Computed values

With AM05, we obtain for the (010) surface of orthorhombic ordered Mg0.5Hg0.5S [Pna2_1, no. 33] (8.1 Å film) (remark: doubtful: it includes the strain energy of another functional's geometry) an E_surf of 0.37 J m-2. Calculations on the (11-20) surface of hexagonal PdSbSr [P-6m2, no. 187] (4.5 Å film) with DFT-r2SCAN yield an E_surf of 0.87 J m-2. With DFT-r2SCAN, we obtain for the (11-20) surface of hexagonal BaPPd [P6_3/mmc, no. 194] (8.3 Å film) an E_surf of 0.89 J m-2. Calculations on the (11-20) surface of AcTlSe2 [R-3m] (6.8 Å film) with PET-MAD-S 1.6 (machine-learned potential) yield an E_surf of 0.72 J m-2. With CHGNet 0.3.0 (machine-learned potential), we obtain for the (110) surface of cubic F6Rb2Si [Fm-3m, no. 225] (5.9 Å film) an E_surf of 0.16 J m-2. Calculations on the (11-20) surface of rhombohedral CNb2Sb [R-3m, no. 166] (6.5 Å film) with DFT-PBEsol yield an E_surf of 2.11 J m-2. Calculations on the (110) surface of Ga2AlN3 [C2221] (4.2 Å film) with DFT-PBEsol yield an E_surf of 3.46 J m-2. With DFT-PBEsol, we obtain for the (100) surface of tetragonal BaGa3Pt [I4mm, no. 107] (6.7 Å film) an E_surf of 0.92 J m-2.